First-principles data

[rev-vdW-DF2//r²SCAN+rVV10] hydroxylated α-cristobalite SiO2(101) with 4.9 single silanols per nm², etch step (*O)3Si(OH) + HF(g) + NH3(g) → (*O)2SiF(OH) + *OH + NH3(g) (HF breaking the Si-O back bond, with NH3 as the proton's relay), A = 1.63 nm² per surface cell (remark: r2SCAN+rVV10 missed its lab check on barriers; a barrierless path may exist; a higher saddle may lie on the way; the saddle covers only a later part of the step): ETS relative to the separated reactants = -0.51 eV
[r²SCAN on r²SCAN+rVV10 geometries] GeSe2 (amorphous), reaction Se-Se + H2 → Se-H + H-Se of one molecule with one Se-Se bond, at one 2.41 Å bond picked for a low transition state, with the attacked Se bonded to 1 Ge and 1 Se, and the leaving Se to 1 Se and 1 Ge at an angle of 96° to the bond (remark: barely checked against measurements; a learned potential made the glass; probably about 0.2 eV too low, to judge by coupled cluster on molecules): reaction barrier measured from the free molecule and the empty glass = 1.46 eV, activation energy relative to the molecule's lowest-energy state next to the bond = 1.23 eV
[r²SCAN+rVV10] amorphous SiOₓ with x = 1.5 (modelled as Si44O66), reaction Si-Si + HCl → Si-Cl + H-Si of one molecule with one Si-Si bond, at one 2.33 Å bond picked as typical, with the attacked Si bonded to 3 O and 1 Si, and the leaving Si to 1 O and 3 Si at angles of 104°, 108° and 114° to the bond (remark: barely checked against measurements; the glass is a bond-switching model; other bonds change too; probably about 0.2 eV too low, to judge by coupled cluster on molecules): reaction barrier measured from the free molecule and the empty glass = 1.53 eV, activation energy relative to the molecule's lowest-energy state next to the bond = 1.76 eV
[rev-vdW-DF2 on r²SCAN+rVV10 geometries] Si-rich a-SiN:H with 13 at.% H (Si52N56H16 model), reaction Si-N + HBr → Si-Br + H-N of one molecule with one Si-N bond, for one typical Si–N bond of length 1.75 Å, Si bound to 1 H and 3 N, departing N bound to 3 Si, Si–N–Si angles of 108° and 133° to this bond (remark: barely checked against measurements; the glass is a bond-switching model; probably about 0.2 eV too low, to judge by coupled cluster on molecules; the highest of 2 saddles): reaction barrier measured from the free molecule and the empty glass = 2.12 eV, activation energy relative to the molecule's lowest-energy state next to the bond = 0.48 eV